α-quartz SiO2, Fe interstitial defect, spin magnetic moments of 3 and 2 μB in charge states -1 and -2, respectively, metastable in charge state -2 by DD-r2SCAN (remark: from an extrapolated curve; such values missed their lab check) => Franck–Condon energy E_FC in final charge state -2, from the ground-state geometry of initial charge state -1 2.65 eV
GaN, In incorporated on the Ga sublattice adjacent to a vacant N site, spin-polarized, total moment 0 μB at charge state +1 and 1 μB at charge state 0 by DD-r2SCAN (remark: such values missed their lab check) => Franck–Condon energy E_FC in final charge state +1, from the ground-state geometry of initial charge state 0 0.71 eV, S (q = +1, from the q = 0 geometry) 24, effective vibrational energy ħΩ of the charge +1 state along the +1/0 configuration coordinate 26 meV, Franck–Condon energy E_FC in final charge state 0, from the ground-state geometry of initial charge state +1 0.67 eV, S (q = 0, from the q = +1 geometry) 21, effective vibrational energy ħΩ of the charge 0 state along the +1/0 configuration coordinate 27 meV
monoclinic HfO2 [No. 14], Nb incorporated on the Hf sublattice adjacent to a vacant O site, at the O site with 3 Hf neighbors (average distance 2.08 Å), spin moment 1 μB in the -2 charge state and 2 μB in the -3 charge state, with the -2 charge state in a metastable structure by r2SCAN (remark: the spin is unsure; such values missed their lab check) => Franck–Condon energy E_FC in final charge state -2, from the ground-state geometry of initial charge state -3 0.66 eV, S (q = -2, from the q = -3 geometry) 22, effective vibrational energy ħΩ of the charge -2 state along the -2/-3 configuration coordinate 20 meV, effective vibrational energy ħΩ of the charge -3 state along the -2/-3 configuration coordinate 23 meV
β-Si3N4, Si interstitial, spin magnetic moments of 1 and 0 μB in charge states -3 and -4, respectively, metastable in charge state -3 by HSE06 (remark: an unsure charge correction; such values missed their lab check) => Franck–Condon energy E_FC in final charge state -3, from the ground-state geometry of initial charge state -4 1.05 eV, S (q = -3, from the q = -4 geometry) 20, effective vibrational energy ħΩ of the charge -3 state along the -3/-4 configuration coordinate 45 meV, Franck–Condon energy E_FC in final charge state -4, from the ground-state geometry of initial charge state -3 1.00 eV, S (q = -4, from the q = -3 geometry) 18, effective vibrational energy ħΩ of the charge -4 state along the -3/-4 configuration coordinate 47 meV
4H-SiC [P63mc], Sc on Si's site, on the quasi-cubic site of Si, net spin 1 μB at charge 0 and 0 μB at charge -1 by DD-r2SCAN (remark: such values missed their lab check) => Franck–Condon energy E_FC in final charge state 0, from the ground-state geometry of initial charge state -1 0.38 eV, S (q = 0, from the q = -1 geometry) 6.7, effective vibrational energy ħΩ of the charge 0 state along the 0/-1 configuration coordinate 49 meV, Franck–Condon energy E_FC in final charge state -1, from the ground-state geometry of initial charge state 0 0.47 eV, S (q = -1, from the q = 0 geometry) 8.0, effective vibrational energy ħΩ of the charge -1 state along the 0/-1 configuration coordinate 52 meV
Si, substitutional Cl, spin-polarized, total moment 1 μB at charge state +2 and 0 μB at charge state +1 by HISS (remark: the spin is unsure; may be a broken-symmetry spin state; such values missed their lab check) => Franck–Condon energy E_FC in final charge state +2, from the ground-state geometry of initial charge state +1 0.15 eV, S (q = +2, from the q = +1 geometry) 10, effective vibrational energy ħΩ of the charge +2 state along the +2/+1 configuration coordinate 15 meV, Franck–Condon energy E_FC in final charge state +1, from the ground-state geometry of initial charge state +2 0.17 eV, S (q = +1, from the q = +2 geometry) 10, effective vibrational energy ħΩ of the charge +1 state along the +2/+1 configuration coordinate 17 meV
β-Ga2O3 [No. 12], vacant Ga site, at the Ga site with 4 O neighbors (average distance 1.84 Å), spin moment 1 μB in the -2 charge state and 0 μB in the -3 charge state, with the -3 charge state in a metastable structure by DD-r2SCAN (remark: one charge is never the lowest (negative U); an unsure charge correction; such values missed their lab check) => Franck–Condon energy E_FC in final charge state -2, from the ground-state geometry of initial charge state -3 1.34 eV, S (q = -2, from the q = -3 geometry) 32, effective vibrational energy ħΩ of the charge -2 state along the -2/-3 configuration coordinate 37 meV, Franck–Condon energy E_FC in final charge state -3, from the ground-state geometry of initial charge state -2 1.38 eV, S (q = -3, from the q = -2 geometry) 30, effective vibrational energy ħΩ of the charge -3 state along the -2/-3 configuration coordinate 41 meV
GaAs, Ru incorporated on the Ga sublattice, spin-polarized, total moment 0 μB at charge state +1 and 1 μB at charge state 0 by DD-r2SCAN (remark: such values missed their lab check) => Franck–Condon energy E_FC in final charge state +1, from the ground-state geometry of initial charge state 0 0.15 eV, S (q = +1, from the q = 0 geometry) 10, effective vibrational energy ħΩ of the charge +1 state along the +1/0 configuration coordinate 14 meV, Franck–Condon energy E_FC in final charge state 0, from the ground-state geometry of initial charge state +1 0.16 eV, S (q = 0, from the q = +1 geometry) 11, effective vibrational energy ħΩ of the charge 0 state along the +1/0 configuration coordinate 14 meV
sapphire (Al2O3), Rh interstitial defect, spin-polarized, total moment 0 μB at charge state -1 and 1 μB at charge state -2 by HISS (remark: the same atoms are lower as another defect; such values missed their lab check) => Franck–Condon energy E_FC in final charge state -1, from the ground-state geometry of initial charge state -2 1.88 eV, S (q = -1, from the q = -2 geometry) 50, effective vibrational energy ħΩ of the charge -1 state along the -1/-2 configuration coordinate 32 meV, effective vibrational energy ħΩ of the charge -2 state along the -1/-2 configuration coordinate 27 meV, spectral width of the emission at T = 0 K (h⁺ capture, initial q = -2) 0.66 eV
InGaZnO4 [No. 10], vacant O site adjacent to a vacant Zn site, cations ordered, O site, first shell of 2 Ga + 2 Zn with mean distance 1.99 Å, m_tot = 0 μB at q = +2 and 1 μB at q = +1, metastable (not lowest-energy) state at q = +1 by HSE06 (remark: one charge is never the lowest (negative U); from an extrapolated curve; such values missed their lab check) => Franck–Condon energy E_FC in final charge state +1, from the ground-state geometry of initial charge state +2 1.19 eV, S (q = +1, from the q = +2 geometry) 49